Simulation summary

Within r2SCAN+rVV10 with HSE06 band edges, sulfur-site chlorine (ClS) in monoclinic antimony sulfide in C2/m, #12 (4i position, fractional coordinates 0.43, 0, 0.15) is found to have a 300 K emission peak width (FWHM) for capture of a VBM hole by the -1 charge state of 0.46 eV. Within r2SCAN with HSE06 band edges, zinc-site dysprosium (DyZn) in monoclinic P2 S6 Zn1 in C2/c, #15 is found to have a 300 K emission peak width (FWHM) for capture of a VBM hole by the 0 charge state of 0.46 eV. Within HSE06, oxygen-site nitrogen (NO) in magnesium aluminate spinel in Fd-3m, #227 is found to have a luminescence band width at room temperature for capture of an electron by the defect with charge 0 of 0.87 eV. A germanium antisite on the lithium site (GeLi) in tetragonal B1 Ge1 Li1 O4 in I-4, #82 was studied in r2SCAN with HSE06 band edges (remark: further charges may be stable), where its luminescence band width at room temperature for capture of an electron by the defect with charge +3 equals 0.79 eV.